According to DFT (LDA), a sheet of BiSb3STe5 (space group Cm) (2 layers) (remark: doubtful) has a CBM depth below vacuum of 4.4 eV. According to DFT-PBEsol, a (110) film of CuCl (about 9 Å thick, with F for the outermost Cl) has a CBM depth below vacuum of 4.1 eV. Experimentally, BaS (cubic, Fm-3m) has an electron affinity of 0.84 eV (800 K). At the PBE+D3(BJ) level, the (110) facet of NaCl-type barium sulphide (film thickness 6.8 Å) shows a CBM depth below vacuum of 2.3 eV. At the hybrid DFT (HSE06) level, the (010) facet of SnSi2Ge3 (space group No. 44) (18.2 Å slab, dangling bonds saturated with H) shows a CBM depth below vacuum of 3.4 eV. At the DFT-PBEsol level, the (11-20) facet of NaSbTe2 (space group No. 156) (film thickness 7.8 Å) (remark: doubtful: the cells may differ in a second way, such as a distortion that only some of them made, so their differences needn't come from the stated change) shows a CBM depth below vacuum of 4.2 eV. According to DFT-PBE, a sheet of WMoO6 (space group Pmc21) (1 layer) (remark: doubtful) has a CBM depth below vacuum of 7.5 eV. According to LAK, the (11-20) facet of Mg2AsI (space group No. 160) (film thickness 8.8 Å) has a CBM depth below vacuum of 3.4 eV. According to SCAN, the (11-20) facet of calcium nitride bromide (space group No. 166) (film thickness 7.3 Å) has a CBM depth below vacuum of 1.5 eV. At the WC level, the (11-20) facet of In2GaAs2Sb (space group No. 156) (film thickness 6.5 Å) shows a CBM depth below vacuum of 4.5 eV. According to HSE06@PBE, an isolated sheet of Bi4SSeTe4 (space group No. 12) (1-layer) has a CBM depth below vacuum of 4.2 eV. At the DFT (r2SCAN) level, the (111) surface of vacancy-ordered double perovskite Cs2TeCl6 (space group Fm-3m) (12.1 Å film) shows a CBM depth below vacuum of 3.3 eV. At the DFT-PBEsol level, the (100) facet of Sr2Ca2SiGe (space group No. 31) (film thickness 9.8 Å) shows a CBM depth below vacuum of 2.7 eV. According to HSE06@PBE, an isolated sheet of PbSnO2 (lead tin oxide) has a CBM depth below vacuum of 2.0 eV. At the DFT (LDA) level, an isolated sheet of Sc2Ge2S5 (space group No. 164) (2 layers thick) shows a CBM depth below vacuum of 5.3 eV. According to PBE+D3(BJ), an isolated sheet of WMoO4 (tungsten molybdenum oxide) (space group No. 8) (1-layer) has a CBM depth below vacuum of 5.4 eV. According to AM05, the (11-20) facet of Ga3Al2Sb5 (gallium aluminum antimonide) (space group No. 160) (film thickness 8.8 Å) has a CBM depth below vacuum of 3.7 eV. According to PBE+D3(BJ), an isolated sheet of antimony sulfide has a CBM depth below vacuum of 4.3 eV. According to HSE06@PBE, the (010) facet of Al2GaP2As (space group No. 44) (film thickness 5.9 Å) has a CBM depth below vacuum of 4.8 eV. Experiment gives LiNbO3 (R3c) an electron affinity of 1.5 eV. At the DFT (LDA) level, the (11-20) facet of ferroelectric LN (film thickness 5.1 Å) shows a CBM depth below vacuum of 3.1 eV. Experimentally, GaSe (phase not stated) has an electron affinity of 3.35 eV. At the HSE06@PBE level, an isolated sheet of β-gallium(II) selenide (3 layers thick) shows a CBM depth below vacuum of 3.7 eV. When TiO2 (rutile, P42/mnm) is measured, the electron affinity is 3.9 eV (approximate). According to hybrid DFT (HSE06), the (100) facet of titania-II (film thickness 9.1 Å) has a CBM depth below vacuum of 4.9 eV. At the HSEsol level, the (11-20) facet of CuPt-ordered InGaSb2 (space group No. 160) (film thickness 4.5 Å) shows a CBM depth below vacuum of 3.7 eV. At the DFT (LDA) level, the (001) facet of β-TaNO (space group No. 14) (film thickness 7.6 Å) shows a CBM depth below vacuum of 5.4 eV. At the rev-vdW-DF2 level, an isolated sheet of Hf2TiS3Se3 (space group No. 8) (1-layer) shows a CBM depth below vacuum of 5.6 eV.